[LAK on r2SCAN geometries] amorphous oxide of In and Ga in the atomic ratio 2:1, In atom (bonded to 7 O; to 6 O without the defect; 3.25 Å from the defect) at interstitial H (charge -1; as a hydroxyl; nearest metals Ga at 2.6 Å, In at 2.7 Å, In at 2.7 Å, In at 2.8 Å and Ga at 3.0 Å) (remark: such values missed their lab check, which had only other elements; a learned potential made the glass; it may ionize in a larger cell; metals trap two of the electrons, and in HSE06 such forms are almost never as stable as charge +1): ¹¹⁵In nuclear quadrupole coupling constant (C_Q) = -220 MHz
[LAK on r2SCAN geometries] amorphous indium gallium zinc oxide with an atomic ratio of In:Ga:Zn = 2:3:1, In atom (bonded to 4 O; to 5 O without the defect; 2.44 Å from the defect) at an O vacancy holding one H (charge +1; as H on metal; the missing O was bonded to 2 In and 2 Ga; nearest metals Ga at 1.9 Å, Ga at 2.2 Å, In at 2.4 Å, In at 2.4 Å and Zn at 3.5 Å) (remark: such values missed their lab check, which had only other elements; a learned potential made the glass): ¹¹⁵In nuclear quadrupole coupling constant (C_Q) = 399 MHz
[LAK on r2SCAN geometries] amorphous oxide of In and Ga in the atomic ratio 1:2, In atom (bonded to 5 O; 2.94 Å from the defect) at an O vacancy (charge +2; the missing O was bonded to 2 In and 1 Ga; nearest metals In at 2.1 Å, Ga at 2.2 Å, In at 2.5 Å, In at 2.9 Å and In at 3.1 Å) (remark: such values missed their lab check, which had only other elements; a learned potential made the glass; includes a lasting rearrangement of the glass): ¹¹⁵In nuclear quadrupole coupling constant (C_Q) = 140 MHz
[r2SCAN meta-GGA] amorphous oxide of In and Zn in the atomic ratio 5:1, In atom (bonded to 5 O at 2.07 to 2.24 Å), pristine structure from quench run 6 (remark: such values missed their lab check, which had only other elements; a learned potential made the glass): ¹¹⁵In nuclear quadrupole coupling constant (C_Q) = 322 MHz, quadrupolar asymmetry parameter η_Q = 0.66
[LAK on r2SCAN geometries] amorphous indium gallium zinc oxide with an atomic ratio of In:Ga:Zn = 3:1:1, In atom (bonded to 7 O; to 6 O without the defect; 3.09 Å from the defect) at interstitial H (charge -1; as a hydroxyl; nearest metals Zn at 2.6 Å, In at 2.9 Å, In at 2.9 Å, Ga at 3.0 Å and In at 3.1 Å) (remark: such values missed their lab check, which had only other elements; a learned potential made the glass; it may ionize in a larger cell; metals trap two of the electrons, and in HSE06 such forms are almost never as stable as charge +1): ¹¹⁵In nuclear quadrupole coupling constant (C_Q) = -211 MHz
[HSE06 on r2SCAN geometries] amorphous indium gallium zinc oxide with an atomic ratio of In:Ga:Zn = 5:1:3, In atom (bonded to 5 O at 2.07 to 2.20 Å), pristine structure from quench run 5 (remark: such values missed their lab check, which had only other elements; a learned potential made the glass): ¹¹⁵In nuclear quadrupole coupling constant (C_Q) = -186 MHz
[r2SCAN meta-GGA] amorphous indium gallium zinc oxide with an atomic ratio of In:Ga:Zn = 5:1:6, In atom (bonded to 4 O; to 5 O without the defect; 2.33 Å from the defect) at an O vacancy with one H 3.2 Å away (charge -1; as H on metal; the missing O was bonded to 1 In, 1 Ga and 1 Zn; the metals nearest to the vacant site are In at 1.7 Å, In at 2.0 Å, In at 2.3 Å, Zn at 2.3 Å and Zn at 3.7 Å) (remark: such values missed their lab check, which had only other elements; a learned potential made the glass; the structure isn't a minimum in HSE06; metals trap two of the electrons, and in HSE06 such forms are almost never as stable as charge +1): ¹¹⁵In nuclear quadrupole coupling constant (C_Q) = 217 MHz, quadrupolar asymmetry parameter η_Q = 0.70
[LAK on r2SCAN geometries] amorphous oxide of In and Zn in the atomic ratio 2:1, In atom (bonded to 5 O; to 6 O without the defect; 3.01 Å from the defect) at interstitial H (charge -1; as H on metal; nearest metals In at 1.8 Å, In at 1.9 Å, In at 3.0 Å, In at 3.4 Å and Zn at 3.7 Å) (remark: such values missed their lab check, which had only other elements; a learned potential made the glass; usually not the lowest form at this charge; includes a lasting rearrangement of the glass; the sign means little, as η is near 1): ¹¹⁵In nuclear quadrupole coupling constant (C_Q) = -179 MHz
[r2SCAN meta-GGA] amorphous In-Ga-Zn oxide (In:Ga:Zn = 2:1:2), In atom (bonded to 6 O at 2.06 to 2.44 Å), defect-free, quenched sample 7 (remark: such values missed their lab check, which had only other elements; a learned potential made the glass): ¹¹⁵In nuclear quadrupole coupling constant (C_Q) = 237 MHz, quadrupolar asymmetry parameter η_Q = 0.55
[LAK on r2SCAN geometries] amorphous indium gallium zinc oxide with an atomic ratio of In:Ga:Zn = 1:2:1, In atom (bonded to 5 O; 2.63 Å from the defect) at interstitial H (charge -1; as a hydroxyl; nearest metals In at 2.6 Å, In at 2.6 Å, Ga at 2.7 Å, Ga at 2.8 Å and Ga at 3.0 Å) (remark: such values missed their lab check, which had only other elements; a learned potential made the glass; metals trap two of the electrons, and in HSE06 such forms are almost never as stable as charge +1; includes a lasting rearrangement of the glass): ¹¹⁵In nuclear quadrupole coupling constant (C_Q) = 361 MHz
[HSE06 on r2SCAN geometries] amorphous In-Ga oxide (In:Ga = 1:1), In atom (bonded to 6 O; 3.66 Å from the defect) at an O vacancy holding two H (charge 0; as two H on metals; the missing O was bonded to 3 In and 1 Ga; nearest metals In at 1.9 Å, In at 2.1 Å, Ga at 2.4 Å, In at 2.5 Å and In at 3.9 Å) (remark: such values missed their lab check, which had only other elements; a learned potential made the glass): ¹¹⁵In nuclear quadrupole coupling constant (C_Q) = -86 MHz
[LAK on r2SCAN geometries] amorphous In-Ga-Zn oxide (In:Ga:Zn = 4:1:1), In atom (bonded to 5 O; 3.81 Å from the defect) at interstitial H (charge -1; as a hydroxyl; nearest metals In at 2.6 Å, In at 2.6 Å, In at 2.7 Å, Ga at 3.1 Å and In at 3.1 Å) (remark: such values missed their lab check, which had only other elements; a learned potential made the glass; metals trap two of the electrons, and in HSE06 such forms are almost never as stable as charge +1; includes a lasting rearrangement of the glass): ¹¹⁵In nuclear quadrupole coupling constant (C_Q) = 285 MHz
[r2SCAN meta-GGA] amorphous oxide of In and Zn in the atomic ratio 1:1, In atom (bonded to 6 O; 3.51 Å from the defect) at interstitial H (charge -1; as H on metal; nearest metals In at 1.8 Å, In at 2.7 Å, Zn at 2.9 Å, In at 2.9 Å and Zn at 3.5 Å) (remark: such values missed their lab check, which had only other elements; a learned potential made the glass; the structure isn't a minimum in HSE06; usually not the lowest form at this charge): ¹¹⁵In nuclear quadrupole coupling constant (C_Q) = 91 MHz, quadrupolar asymmetry parameter η_Q = 0.33
[LAK on r2SCAN geometries] amorphous indium gallium zinc oxide with an atomic ratio of In:Ga:Zn = 3:2:1, In atom (bonded to 5 O; to 6 O without the defect; 2.21 Å from the defect) at an O vacancy (charge +2; the missing O was bonded to 1 In and 2 Ga; nearest metals In at 2.2 Å, Ga at 2.4 Å, Ga at 3.2 Å, In at 3.7 Å and Ga at 3.8 Å) (remark: such values missed their lab check, which had only other elements; a learned potential made the glass): ¹¹⁵In nuclear quadrupole coupling constant (C_Q) = 325 MHz
[LAK on r2SCAN geometries] amorphous InGaZnO4, In atom (bonded to 5 O; to 6 O without the defect; 2.37 Å from the defect) at an O vacancy with one H 4.1 Å away (charge -1; as H on metal; the missing O was bonded to 2 Ga and 1 Zn; the metals nearest to the vacant site are In at 2.0 Å, In at 2.1 Å, In at 2.4 Å, Ga at 2.8 Å and Ga at 3.5 Å) (remark: such values missed their lab check, which had only other elements; a learned potential made the glass; it may ionize in a larger cell; metals trap two of the electrons, and in HSE06 such forms are almost never as stable as charge +1): ¹¹⁵In nuclear quadrupole coupling constant (C_Q) = -343 MHz
[HSE06 on r2SCAN geometries] amorphous In-Ga oxide (In:Ga = 3:1), In atom (bonded to 5 O; 3.23 Å from the defect) at interstitial H (charge -1; as a hydroxyl; nearest metals In at 2.6 Å, In at 2.6 Å, In at 2.9 Å, In at 3.2 Å and In at 3.5 Å) (remark: such values missed their lab check, which had only other elements; a learned potential made the glass; metals trap two of the electrons, and in HSE06 such forms are almost never as stable as charge +1): ¹¹⁵In nuclear quadrupole coupling constant (C_Q) = 353 MHz
[HSE06 on r2SCAN geometries] amorphous indium gallium zinc oxide with an atomic ratio of In:Ga:Zn = 10:1:1, In atom (bonded to 5 O and 1 H; to 5 O without the defect; 2.31 Å from the defect) at an O vacancy holding two H (charge 0; as two H on metals; the missing O was bonded to 2 In and 1 Ga; nearest metals In at 1.8 Å, In at 2.1 Å, Ga at 2.9 Å, In at 3.2 Å and In at 3.5 Å) (remark: such values missed their lab check, which had only other elements; a learned potential made the glass): ¹¹⁵In nuclear quadrupole coupling constant (C_Q) = -199 MHz
[HSE06 on r2SCAN geometries] amorphous In2O3, In atom (bonded to 6 O; 3.90 Å from the defect) at interstitial H (charge +1; as a hydroxyl; nearest metals In at 2.4 Å, In at 2.7 Å, In at 2.8 Å, In at 2.9 Å and In at 3.7 Å) (remark: such values missed their lab check, which had only other elements; a learned potential made the glass; the sign means little, as η is near 1): ¹¹⁵In nuclear quadrupole coupling constant (C_Q) = -265 MHz